With HSEsol, we obtain for a sheet of Pb3GeSSe2Te (-0.75% uniaxial strain along a shortest lattice vector) (remark: doubtful) an ionization potential of 4.98 eV.